Ba(N₃)F (space group P6₃/mmc)
functional: DFT-r2SCAN
maximum phonon frequency ω_max at the Gamma point (no NAC): 2220 cm⁻¹
phonon frequency ω of the strongest Raman-active mode with 120 < ω < 400 cm⁻¹: 291 cm⁻¹
scattering efficiency S of the strongest band at Raman shifts from 120 to 400 cm⁻¹: 19.3 10⁻⁹ per cm and steradian
total Raman efficiency S_tot in the 120–400 cm⁻¹ window without LO lines: 24.6 10⁻⁹ per cm and steradian
peak area of the strongest Raman mode in the 120–400 cm⁻¹ region normalized to the area of the entire spectrum: 1 %